Relaxed structures from a DFT study of interstitial Si near the interface of SiO2 on Si3N4

They can include metastable forms and reference structures, such as a clean host or a free molecule. Learned potentials proposed many of the starting structures, and made any amorphous part.

A periodic cell (H11N81O75Si98, charge +2), relaxed in r2SCAN:
265
Lattice="11.3 0 0 0 11.3 0 0.0291 0.0511 25.4063" pbc="T T T"
O 6.296 10.155 0.131
Si 6.864 8.636 0.24
N 1.79 6.482 0.328
Si 3.208 9.748 0.308
O 10.5 10.598 0.323
O 8.99 5.911 0.366
N 10.713 7.875 0.42
Si 9.631 2.26 0.683
O 4.979 5.935 0.789
N 4.178 8.379 0.809
O 11.085 2.953 0.934
N 1.667 9.28 0.871
Si 1.153 2.02 1.055
Si 6.115 4.814 1.078
N 3.772 11.162 1.088
N 8.298 3.106 1.277
Si 3.476 3.837 1.314
Si 5.507 10.925 1.277
Si 10.009 6.624 1.399
N 6.264 1.052 1.614
O 2.556 2.545 1.668
N 5.084 3.525 1.721
N 9.264 0.88 1.832
N 6.624 7.976 1.825
Si 1.527 6.139 1.949
Si 10.618 11.133 1.884
N 11.206 5.513 1.987
Si 7.773 1.605 2.069
N 0.678 0.887 2.219
N 2.718 4.973 2.33
N 7.106 5.293 2.424
Si 5.026 8.427 2.365
Si 1.3 9.197 2.568
Si 5.518 2.17 2.72
Si 8.035 3.903 2.787
N 5.204 10.064 2.798
Si 7.396 6.934 2.939
N 9.152 7.113 2.894
H 10.266 9.058 2.942
N 10.979 9.777 2.859
Si 3.757 11.027 2.879
N 1.477 7.547 3.068
N 7.076 2.559 3.41
Si 10.985 4.612 3.432
H 3.633 6.878 3.453
N 2.385 10.184 3.509
N 4.306 1.272 3.633
N 0.886 3.428 3.738
N 9.497 3.843 3.718
N 4.402 7.489 3.681
Si 0.714 1.7 3.824
Si 2.389 4.247 3.841
H 9.717 1.824 4.051
N 10.471 1.29 4.452
Si 9.664 6.711 4.522
N 11.167 5.989 4.634
N 6.833 7.376 4.581
N 2.422 5.67 4.735
Si 1.343 6.917 4.708
N 1.957 1.142 4.915
N 3.439 3.523 4.991
Si 3.525 1.861 5.097
N 8.448 5.538 5.114
Si 5.248 7.202 5.14
Si 1.897 10.714 5.086
H 7.424 2.447 5.187
Si 9.043 4.001 5.433
N 0.333 10.4 5.672
Si 10.289 0.302 5.766
N 9.275 7.763 5.849
N 8.075 2.691 5.95
Si 7.794 6.827 5.913
Si 3.318 4.981 5.951
N 4.875 5.662 6.021
N 1.852 7.695 6.211
N 3.075 10.139 6.24
H 10.88 4.963 6.332
N 8.928 10.671 6.266
H 5.57 10.669 6.405
N 5.067 8.268 6.549
N 10.196 4.274 6.631
N 4.18 1.527 6.689
Si 3.356 8.516 6.781
Si 9.3 9.07 6.881
Si 4.296 11.122 6.951
N 10.74 0.844 7.312
N 2.295 5.161 7.379
Si 5.803 5.261 7.421
N 7.015 6.543 7.398
Si 0.368 10.633 7.369
Si 7.479 2.484 7.533
N 6.072 3.533 7.649
Si 1.833 6.784 7.727
Si 7.993 10.887 7.729
Si 6.337 8.125 7.819
N 7.704 9.156 7.753
N 6.814 0.86 7.922
N 10.768 9.284 7.956
Si 4.684 2.542 8.077
N 1.641 0.203 8.156
Si 10.261 3.794 8.224
N 0.596 3.156 8.279
N 3.169 7.682 8.324
Si 0.544 1.494 8.386
N 8.933 2.717 8.505
Si 1.971 4.054 8.627
N 4.24 10.832 8.696
N 3.275 3.073 8.894
N 4.913 5.522 8.85
N 0.597 6.942 8.954
Si 5.683 0.37 9.224
N 8.899 11.164 9.178
Si 0.247 8.595 9.286
Si 4.301 6.996 9.416
N 5.624 8.126 9.446
Si 2.623 10.952 9.417
Si 9.423 1.467 9.569
N 10.229 4.845 9.589
H 5.31 4.977 9.608
N 5.119 1.852 9.722
N 1.721 9.533 9.868
N 11.108 1.274 9.97
H 9.357 4.853 10.098
N 1.714 4.812 10.179
Si 0.253 5.724 10.195
N 6.486 10.644 10.307
Si 3.59 2.287 10.415
N 2.451 0.967 10.704
Si 8.08 11.173 10.655
Si 5.9 9.12 10.781
N 10.92 8.688 10.898
N 8.46 1.567 10.986
N 3.873 6.484 11.035
H 8.809 7.048 11.035
Si 0.687 0.881 11.348
Si 2.931 5.008 11.351
Si 1.195 9.191 11.443
N 3.665 3.46 11.734
N 11.181 6.246 11.848
Si 9.992 7.532 11.756
O 7.024 8.71 11.928
N 4.462 9.17 11.877
N 8.73 10.735 12.23
Si 3.756 7.617 12.302
N 1.001 10.666 12.27
N 2.05 8.025 12.435
Si 9.109 1.155 12.481
N 10.809 1.57 12.607
O 2.266 5.43 12.803
Si 1.158 6.607 12.938
O 5.595 4.722 12.965
Si 7.47 9.904 12.965
N 6.11 11.05 13.023
Si 4.67 10.215 13.192
Si 4.504 3.526 13.272
N 9.624 8.161 13.32
H 10.158 9.005 13.497
O 5.38 2.21 13.626
O 8.057 1.61 13.682
N 4.709 7.097 13.755
Si 1.613 10.725 13.8
O 3.324 11.109 13.76
Si 6.528 1.149 13.932
Si 6.041 5.944 13.92
O 7.495 6.713 13.883
Si 0.11 1.91 14.143
O 1.168 3.118 14.211
O 0.839 6.903 14.523
Si 8.448 7.891 14.522
O 0.941 0.582 14.641
O 3.589 3.716 14.65
N 7.552 9.389 14.628
O 1.647 9.451 14.763
N 4.809 9.604 14.96
O 10.244 2.15 15.205
O 6.192 5.177 15.345
Si 4.529 7.856 15.269
O 6.359 0.492 15.454
Si 2.202 3.36 15.453
Si 1.528 7.993 15.502
Si 3.782 10.975 15.645
Si 6.43 10.155 15.682
O 3.067 7.634 15.872
O 9.097 7.782 15.987
O 2.281 1.957 16.331
O 5.676 7.433 16.334
O 1.535 4.482 16.449
Si 6.339 5.968 16.747
Si 10.198 2.028 16.813
O 10.499 5.828 16.825
O 0.806 8.253 16.899
O 8.686 1.644 17.14
O 11.287 0.956 17.331
Si 9.298 6.804 17.272
O 6.138 9.97 17.262
Si 0.217 4.722 17.423
O 7.826 6.098 17.355
Si 1.584 0.95 17.478
O 10.62 3.395 17.515
O 1.898 10.609 17.515
O 5.427 5.162 17.756
Si 1.167 9.258 18.15
O 4.628 2.809 18.35
Si 7.94 1.838 18.559
O 7.221 3.286 18.599
O 6.814 0.727 18.67
O 9.655 7.516 18.683
O 11.038 9.718 18.733
Si 5.821 10.798 18.672
O 4.353 0.18 18.753
O 2.22 1.576 18.817
Si 5.74 3.932 18.755
O 0.586 5.145 18.914
Si 3.805 1.669 19.166
O 2.07 8.416 19.206
Si 9.944 8.857 19.581
O 9.032 1.516 19.687
O 8.52 9.58 19.771
O 6.011 9.862 19.966
O 5.68 4.63 20.191
O 3.811 6.578 20.218
Si 0.738 4.993 20.526
Si 2.491 7.49 20.512
O 3.954 2.148 20.689
O 1.861 3.84 20.704
Si 7.36 9.858 20.892
O 1.296 6.468 20.956
Si 4.81 5.638 21.114
O 10.596 8.76 21.063
Si 8.962 1.015 21.237
O 10.653 4.554 21.289
O 7.651 0.057 21.482
Si 3.132 3.268 21.534
O 10.23 0.075 21.572
O 2.881 8.496 21.72
O 8.948 2.433 22.011
O 3.975 4.57 22.009
O 5.791 6.565 21.965
O 7.273 8.728 22.033
Si 10.833 9.986 22.145
O 1.112 10.294 22.355
Si 10.036 3.561 22.466
O 2.64 2.45 22.804
Si 6.809 7.409 22.892
O 11.272 2.671 22.982
Si 2.18 9.241 22.97
O 8.089 6.487 23.271
O 10.112 9.495 23.494
Si 1.389 2.93 23.681
O 9.329 4.332 23.701
O 1.437 4.615 23.729
O 1.262 8.173 23.779
O 3.665 6.555 23.989
O 3.215 9.857 24.061
Si 8.322 5.367 24.439
N 6.1 7.792 24.395
Si 2.528 5.507 24.564
H 9.54 1.816 24.721
O 1.491 1.867 24.9
O 6.904 4.777 25.011
Si 4.686 7.176 25.13
Si 9.952 9.281 25.087
O 3.342 4.24 25.171
O 8.434 8.888 25.341
Si 1.068 8.003 25.373

A periodic cell (H11N81O75Si98, charge +3, net moment 1 μB), relaxed in r2SCAN:
265
Lattice="11.3 0 0 0 11.3 0 0.0291 0.0511 25.4063" pbc="T T T"
O 6.281 10.115 0.125
Si 6.843 8.596 0.244
N 1.776 6.44 0.318
Si 3.191 9.714 0.301
O 10.474 10.562 0.33
O 9.004 5.847 0.376
N 10.699 7.843 0.44
Si 9.637 2.218 0.674
O 4.957 5.903 0.796
N 4.162 8.343 0.811
O 11.082 2.929 0.921
N 1.65 9.252 0.864
Si 1.145 1.989 1.067
Si 6.092 4.784 1.074
N 3.757 11.129 1.079
N 8.292 3.061 1.238
Si 3.466 3.801 1.319
Si 5.489 10.891 1.266
Si 10.01 6.583 1.406
N 6.247 1.019 1.594
O 2.543 2.516 1.684
N 5.076 3.492 1.718
N 6.615 7.944 1.838
N 9.262 0.854 1.853
Si 1.539 6.12 1.95
Si 10.614 11.099 1.886
Si 7.756 1.565 2.04
N 11.215 5.498 1.995
N 0.652 0.872 2.236
N 2.72 4.949 2.327
N 7.102 5.256 2.415
Si 5.013 8.399 2.372
Si 1.3 9.181 2.569
Si 5.511 2.137 2.713
Si 8.029 3.859 2.736
N 5.193 10.037 2.791
Si 7.396 6.892 2.929
N 9.146 7.061 2.921
H 10.264 9.027 2.926
N 10.973 9.75 2.868
Si 3.747 11.008 2.879
N 1.492 7.533 3.053
N 7.081 2.526 3.383
Si 10.984 4.624 3.442
H 3.689 6.813 3.484
N 2.373 10.176 3.508
N 4.302 1.253 3.629
N 9.467 3.883 3.692
N 4.433 7.462 3.704
Si 0.698 1.705 3.838
N 0.873 3.436 3.752
Si 2.389 4.242 3.847
H 9.681 1.531 3.863
N 10.451 1.335 4.482
N 11.187 6.004 4.646
Si 9.701 6.753 4.555
N 6.88 7.23 4.605
N 2.442 5.674 4.721
Si 1.377 6.93 4.704
N 1.949 1.149 4.908
N 3.435 3.523 4.996
Si 3.524 1.858 5.099
Si 1.895 10.719 5.092
H 7.392 2.38 5.196
Si 5.264 7.164 5.174
N 8.554 5.525 5.293
Si 9.039 3.889 5.383
N 0.335 10.41 5.685
Si 10.291 0.315 5.785
N 8.041 2.653 5.946
N 9.285 7.8 5.871
Si 3.314 4.988 5.958
N 4.876 5.656 6.047
Si 7.83 6.851 6.001
H 10.919 4.903 6.241
N 1.875 7.728 6.182
N 3.097 10.167 6.227
N 8.928 10.697 6.289
H 5.581 10.671 6.441
N 5.105 8.276 6.535
N 10.208 4.248 6.571
N 4.198 1.54 6.673
Si 3.383 8.546 6.759
Si 9.324 9.113 6.925
Si 4.307 11.144 6.971
N 10.755 0.88 7.307
N 2.272 5.211 7.359
N 7.016 6.567 7.448
Si 0.386 10.67 7.383
Si 5.796 5.282 7.466
Si 7.459 2.493 7.552
N 6.071 3.56 7.653
Si 1.836 6.844 7.721
N 7.728 9.179 7.783
Si 8.002 10.921 7.771
N 6.808 0.884 7.932
Si 6.35 8.164 7.869
N 10.782 9.331 7.977
Si 4.672 2.566 8.062
N 1.651 0.247 8.162
N 0.558 3.206 8.224
Si 10.231 3.833 8.227
N 3.182 7.738 8.3
Si 0.541 1.529 8.4
N 8.924 2.752 8.495
Si 1.948 4.1 8.599
N 4.237 10.869 8.708
N 3.241 3.098 8.837
N 4.894 5.569 8.873
N 0.61 7.017 8.945
Si 5.677 0.405 9.248
N 8.904 11.227 9.21
Si 0.268 8.667 9.328
Si 4.297 7.065 9.427
Si 2.624 11.007 9.447
N 10.19 4.943 9.516
N 5.63 8.184 9.472
Si 9.428 1.526 9.605
H 5.274 5.033 9.647
N 5.1 1.901 9.697
N 1.719 9.603 9.913
N 11.121 1.353 9.985
H 9.308 4.998 10.006
N 1.667 4.841 10.138
Si 0.227 5.794 10.161
N 6.496 10.7 10.322
Si 3.573 2.343 10.38
N 2.44 1.04 10.694
Si 8.084 11.242 10.7
Si 5.898 9.181 10.843
N 10.912 8.771 10.915
N 8.483 1.646 11.016
N 3.808 6.564 11.011
H 8.777 7.154 11.024
Si 2.888 5.088 11.301
Si 0.693 0.932 11.387
Si 1.173 9.297 11.506
N 3.705 3.571 11.635
N 11.14 6.314 11.788
Si 9.962 7.618 11.756
O 7.07 8.794 11.945
N 4.491 9.214 11.904
Si 3.751 7.695 12.3
N 0.953 10.758 12.342
N 8.748 10.822 12.261
Si 9.128 1.239 12.527
N 2.032 8.098 12.458
N 10.85 1.669 12.648
O 2.175 5.467 12.727
O 5.781 4.823 12.789
Si 1.112 6.676 12.883
Si 7.485 9.987 13.01
N 6.115 11.109 13.045
Si 4.644 3.681 13.083
N 9.649 8.214 13.34
Si 4.649 10.258 13.306
H 10.189 9.058 13.507
O 5.398 2.335 13.595
O 3.295 11.103 13.575
O 8.057 1.703 13.703
N 4.662 7.07 13.72
Si 6.057 6.032 13.835
Si 6.52 1.205 13.941
O 7.489 6.816 13.89
Si 1.721 10.814 13.86
Si 0.235 1.999 14.153
O 1.215 3.286 14.22
O 3.69 4.153 14.39
O 0.757 6.913 14.459
Si 8.458 7.976 14.54
O 1.19 0.791 14.699
N 7.635 9.491 14.667
O 1.355 9.546 14.806
N 4.898 9.544 14.886
O 10.354 2.168 15.229
O 6.185 5.197 15.248
Si 4.492 7.931 15.211
Si 2.325 3.807 15.257
Si 1.449 8.04 15.404
O 6.383 0.562 15.466
Si 6.327 10.199 15.605
O 2.988 7.708 15.735
O 9.079 7.686 16.009
O 3.029 2.655 16.237
Si 4.668 2.75 16.304
O 1.56 4.781 16.345
O 5.501 7.357 16.376
Si 6.241 5.945 16.672
Si 10.323 2.002 16.81
O 10.298 5.573 16.897
O 0.734 8.008 16.862
O 8.797 1.777 17.183
O 6.215 9.92 17.212
O 11.219 0.683 17.282
Si 9.187 6.686 17.274
Si 0.281 4.734 17.402
O 7.682 6.062 17.387
O 11.099 3.191 17.536
O 5.378 4.956 17.631
Si 1.338 0.375 17.837
O 1.909 10.219 17.763
Si 1.076 8.839 18.194
O 4.618 2.735 18.336
O 4.37 0.109 18.618
O 6.819 0.703 18.606
O 2.21 1.451 18.583
Si 7.981 1.781 18.566
Si 5.864 10.724 18.568
O 7.24 3.223 18.663
O 9.576 7.351 18.715
Si 5.797 3.9 18.775
O 11.007 9.487 18.762
O 0.605 5.184 18.913
Si 3.781 1.516 19.104
O 1.953 8.038 19.257
Si 9.857 8.686 19.61
O 9.044 1.411 19.702
O 8.471 9.479 19.766
O 5.975 9.85 19.919
O 5.686 4.585 20.185
O 3.788 6.425 20.296
Si 0.697 4.875 20.514
O 3.85 1.998 20.612
O 1.817 3.695 20.627
Si 2.449 7.284 20.618
Si 7.3 9.781 20.868
O 1.286 6.267 21.127
O 10.509 8.623 21.097
O 10.604 4.406 21.239
Si 4.798 5.514 21.18
Si 8.937 0.909 21.252
Si 3.062 3.134 21.497
O 7.619 11.265 21.481
O 10.209 11.266 21.553
O 2.853 8.38 21.736
O 8.912 2.322 22.033
O 3.972 4.378 21.989
O 5.782 6.411 22.045
O 7.183 8.639 21.995
Si 10.796 9.873 22.14
O 1.084 10.187 22.297
Si 9.993 3.466 22.465
O 2.564 2.319 22.761
Si 6.787 7.34 22.91
O 11.234 2.601 23.008
Si 2.155 9.165 22.965
O 8.098 6.468 23.296
O 10.091 9.44 23.511
Si 1.362 2.853 23.686
O 9.288 4.274 23.677
O 1.44 4.534 23.717
O 1.223 8.122 23.784
O 3.649 6.494 23.98
O 3.186 9.802 24.048
Si 8.318 5.325 24.445
N 6.078 7.746 24.404
Si 2.508 5.449 24.562
H 9.552 1.739 24.726
O 1.492 1.81 24.915
O 6.89 4.757 25.013
Si 4.659 7.135 25.13
Si 9.931 9.239 25.104
O 3.331 4.191 25.173
Si 1.051 7.965 25.38
O 8.416 8.837 25.356

A periodic cell (H11N81O75Si98, charge +3, net moment 1 μB), relaxed in r2SCAN:
265
Lattice="11.3 0 0 0 11.3 0 0.0291 0.0511 25.4063" pbc="T T T"
O 6.301 10.138 0.136
Si 6.87 8.621 0.24
N 1.8 6.476 0.326
Si 3.208 9.737 0.306
O 10.505 10.585 0.316
O 8.984 5.898 0.383
N 10.717 7.867 0.425
Si 9.645 2.237 0.667
O 4.978 5.933 0.801
N 4.184 8.369 0.816
O 11.082 2.95 0.948
N 1.669 9.271 0.873
Si 1.152 2.015 1.059
Si 6.102 4.802 1.067
N 3.771 11.148 1.095
N 8.296 3.07 1.238
Si 3.475 3.825 1.313
Si 5.502 10.905 1.274
Si 10.022 6.61 1.39
N 6.253 1.035 1.603
O 2.551 2.54 1.684
N 5.083 3.512 1.722
N 9.272 0.863 1.85
N 6.637 7.966 1.84
Si 1.547 6.139 1.945
Si 10.63 11.111 1.87
Si 7.767 1.575 2.04
N 11.221 5.516 1.987
N 0.667 0.886 2.23
N 2.728 4.967 2.332
N 7.111 5.266 2.417
Si 5.032 8.413 2.368
Si 1.309 9.191 2.568
Si 5.517 2.155 2.714
Si 8.035 3.868 2.731
N 5.208 10.048 2.805
Si 7.409 6.902 2.917
N 9.159 7.073 2.921
H 10.273 9.045 2.918
N 10.983 9.767 2.864
Si 3.761 11.015 2.883
N 1.495 7.543 3.067
N 7.089 2.539 3.388
Si 10.993 4.624 3.423
H 3.702 6.814 3.453
N 2.385 10.18 3.513
N 4.309 1.261 3.637
N 9.478 3.882 3.686
N 4.442 7.461 3.694
H 9.7 1.487 3.827
Si 0.707 1.706 3.83
N 0.881 3.438 3.751
Si 2.396 4.244 3.841
N 10.456 1.339 4.48
Si 9.709 6.745 4.542
N 11.192 5.994 4.646
N 6.883 7.218 4.605
N 2.446 5.669 4.734
Si 1.378 6.923 4.705
N 1.948 1.144 4.919
N 3.438 3.515 4.994
Si 3.524 1.853 5.099
Si 1.897 10.713 5.088
H 7.402 2.38 5.177
Si 5.264 7.146 5.16
N 8.559 5.509 5.286
Si 9.055 3.871 5.376
N 0.335 10.392 5.678
Si 10.293 0.298 5.764
N 8.044 2.642 5.941
N 9.287 7.776 5.869
Si 3.319 4.968 5.959
N 4.881 5.638 6.045
Si 7.831 6.832 5.993
H 10.913 4.9 6.246
N 1.869 7.703 6.202
N 3.084 10.143 6.238
N 8.927 10.676 6.268
H 5.571 10.661 6.428
N 5.095 8.255 6.532
N 10.201 4.249 6.583
N 4.181 1.527 6.689
Si 3.374 8.519 6.769
Si 9.316 9.092 6.907
Si 4.295 11.126 6.963
N 10.746 0.858 7.297
N 2.29 5.17 7.375
N 7.017 6.542 7.442
Si 0.377 10.645 7.372
Si 7.458 2.474 7.54
Si 5.801 5.253 7.456
N 6.067 3.53 7.659
Si 1.843 6.799 7.723
Si 7.989 10.896 7.737
Si 6.339 8.134 7.843
N 7.711 9.158 7.76
N 6.804 0.861 7.928
N 10.772 9.301 7.963
Si 4.667 2.541 8.082
N 1.641 0.223 8.159
N 0.566 3.187 8.236
Si 10.236 3.816 8.232
N 3.187 7.689 8.311
Si 0.537 1.511 8.379
N 8.923 2.732 8.492
Si 1.959 4.07 8.625
N 4.233 10.838 8.704
N 3.248 3.068 8.887
N 4.905 5.521 8.874
N 0.607 6.959 8.944
Si 5.672 0.376 9.237
N 8.901 11.182 9.178
Si 0.254 8.609 9.294
Si 4.297 7.004 9.43
Si 2.616 10.966 9.428
N 5.621 8.136 9.456
Si 9.417 1.486 9.576
N 10.204 4.898 9.553
H 5.293 4.979 9.639
N 5.102 1.861 9.722
N 1.72 9.543 9.869
N 11.109 1.316 9.963
H 9.337 4.905 10.073
N 1.692 4.813 10.174
Si 0.246 5.748 10.189
N 6.486 10.651 10.305
Si 3.575 2.297 10.422
N 2.44 0.979 10.706
Si 8.077 11.185 10.66
Si 5.893 9.132 10.798
N 10.915 8.7 10.895
N 8.454 1.584 10.983
N 3.851 6.495 11.036
H 8.799 7.068 11.025
Si 0.676 0.899 11.355
Si 2.913 5.015 11.354
Si 1.188 9.205 11.45
N 3.652 3.472 11.731
N 11.168 6.259 11.835
Si 9.978 7.548 11.754
O 7.024 8.723 11.932
N 4.455 9.179 11.883
N 8.722 10.753 12.231
Si 3.745 7.627 12.311
N 0.992 10.682 12.268
N 2.036 8.033 12.435
Si 9.098 1.174 12.486
N 10.8 1.589 12.603
O 2.244 5.435 12.798
Si 1.141 6.616 12.939
O 5.578 4.734 12.963
Si 7.466 9.917 12.974
N 6.102 11.057 13.023
Si 4.661 10.222 13.206
Si 4.491 3.536 13.278
N 9.612 8.169 13.317
H 10.165 8.997 13.514
O 5.364 2.215 13.621
O 8.041 1.627 13.678
N 4.696 7.106 13.757
Si 1.599 10.733 13.805
O 3.309 11.106 13.765
Si 6.514 1.158 13.934
Si 6.029 5.952 13.922
O 7.482 6.725 13.876
Si 0.098 1.924 14.147
O 1.153 3.132 14.217
O 0.819 6.904 14.521
Si 8.438 7.894 14.523
O 0.93 0.596 14.636
O 3.575 3.725 14.649
N 7.549 9.399 14.632
O 1.595 9.451 14.752
N 4.804 9.614 14.969
O 10.225 2.15 15.203
O 6.183 5.185 15.344
Si 4.515 7.865 15.274
O 6.348 0.499 15.454
Si 2.19 3.366 15.46
Si 1.504 7.999 15.501
Si 6.428 10.161 15.69
Si 3.788 10.995 15.665
O 3.047 7.65 15.861
O 9.093 7.779 15.983
O 2.274 1.958 16.328
O 5.658 7.435 16.338
O 1.525 4.485 16.459
Si 10.186 2.024 16.813
O 10.487 5.825 16.829
Si 6.327 5.971 16.751
O 0.791 8.251 16.903
O 8.677 1.631 17.146
O 11.281 0.953 17.324
Si 9.289 6.805 17.273
O 6.139 9.976 17.267
Si 0.203 4.72 17.429
O 7.813 6.108 17.358
Si 1.575 0.95 17.476
O 10.608 3.391 17.514
O 1.895 10.607 17.503
O 5.417 5.159 17.756
Si 1.163 9.258 18.149
O 4.623 2.803 18.349
Si 7.933 1.837 18.565
O 7.217 3.286 18.595
O 6.805 0.729 18.689
O 9.65 7.522 18.681
O 11.037 9.724 18.737
Si 5.817 10.796 18.682
O 4.346 0.173 18.755
O 2.213 1.571 18.815
Si 5.734 3.927 18.752
O 0.57 5.138 18.922
Si 3.799 1.663 19.164
O 2.066 8.415 19.204
Si 9.942 8.86 19.579
O 9.025 1.52 19.696
O 8.519 9.582 19.779
O 6.007 9.857 19.974
O 5.673 4.621 20.191
O 3.812 6.578 20.222
Si 0.731 4.99 20.531
Si 2.488 7.486 20.508
O 3.946 2.142 20.689
O 1.849 3.832 20.715
Si 7.357 9.855 20.897
O 1.296 6.463 20.959
Si 4.806 5.631 21.113
O 10.598 8.76 21.061
Si 8.954 1.012 21.242
O 10.649 4.553 21.305
O 7.647 0.051 21.494
Si 3.127 3.262 21.533
O 10.224 0.076 21.582
O 2.876 8.493 21.719
O 8.94 2.428 22.025
O 3.966 4.567 22.011
O 5.791 6.549 21.975
O 7.271 8.722 22.04
Si 10.83 9.984 22.14
O 1.106 10.295 22.37
Si 10.033 3.553 22.47
O 2.642 2.443 22.81
Si 6.811 7.399 22.887
O 11.266 2.66 22.993
Si 2.178 9.237 22.966
O 8.095 6.482 23.281
O 10.106 9.48 23.489
Si 1.387 2.918 23.679
O 9.332 4.316 23.722
O 1.434 4.603 23.741
O 1.26 8.167 23.779
O 3.67 6.546 23.99
O 3.217 9.842 24.065
Si 8.323 5.357 24.439
N 6.108 7.775 24.403
Si 2.533 5.495 24.556
H 9.576 1.759 24.718
O 1.489 1.861 24.909
O 6.902 4.771 25.014
Si 4.689 7.167 25.127
Si 9.954 9.268 25.076
O 3.35 4.232 25.173
Si 1.073 7.994 25.369
O 8.443 8.877 25.365
